Compound & System & Theory & Remark & Electronic reaction energy [eV] & Reaction free energy with each gas at 1 bar (200 °C) [eV] & Reaction free energy with each gas at 1 bar (300 °C) [eV] & Reaction free energy with each gas at 1 bar (400 °C) [eV] \\
\hline
reaction 3 MoF6(g) + 7 SiH3CH3(g) → Mo3Si(s) + 6 SiF3CH3(g) + 10 H2(g) + CH4(g) & - & r²SCAN+rVV10//rev-vdW-DF2 & this method missed its lab check, putting depositions too far uphill & -23.44 & -27.13 & -27.85 & -28.58 \\
the reaction Mo(CH2CHCH2)Cp(CO)2(g) + 9 H2O2(g) → Mo(s) + 10 CO2(g) + 14 H2(g) & - & r²SCAN+rVV10//rev-vdW-DF2 & this method missed its lab check, putting depositions too far uphill & -23.53 & -33.87 & -35.48 & -37.11 \\
reaction Mo(s) + MoO2Cl2(g) → MoCl2(s) + MoO2(s) & - & rev-vdW-DF2 & this method missed its lab check, putting depositions too far uphill & -2.43 & -1.24 & -1.00 & -0.77 \\
the reaction 13 Al(C2H5)3(g) + 3 TiF4(g) → Ti3Al(s) + 12 Al(C2H5)2F(g) + 15/2 C2H4(g) + 15/2 C2H6(g) & - & rev-vdW-DF2 & this method missed its lab check, putting depositions too far uphill & -0.13 & -7.59 & -9.09 & -10.53 \\
the reaction 6 AlH3(N(CH3)3)(g) + RhF6(g) → Rh(s) + 6 AlF(g) + 6 N(CH3)3(g) + 9 H2(g) & - & RPBE//rev-vdW-DF2 & this method missed its lab check, putting depositions too far uphill & -8.24 & -17.82 & -19.67 & -21.53 \\
reaction Ir(CH2CHCH2)(CO)3(g) → Ir(s) + 1/2 CH3CHCH2(g) + 1/2 CH2CCH2(g) + 3 CO(g) & - & RPBE//rev-vdW-DF2 & this method missed its lab check, putting depositions too far uphill & 2.17 & -0.10 & -0.54 & -0.96 \\
reaction 3 Ir(EtCp)(cod)(g) + 5 SiH3N(CH3)2(g) → Ir3Si5(s) + 3 cyclo[C(CHCH3)CHCHCHCH](g) + 3 CHCCCH(g) + 17/2 C2H2(g) + 5 HCN(g) + 28 H2(g) & cod: 1,5-cyclooctadiene & r²SCAN+rVV10//rev-vdW-DF2 & this method missed its lab check, putting depositions too far uphill & 49.63 & 16.44 & 10.81 & 5.11 \\
reaction Ru(CH2CHCH2)2(cod)(g) + 7 N2H4(g) → Ru(s) + 14 HCN(g) + 18 H2(g) & cod: 1,5-cyclooctadiene & r²SCAN+rVV10//rev-vdW-DF2 & this method missed its lab check, putting depositions too far uphill & 19.61 & -1.58 & -4.99 & -8.44 \\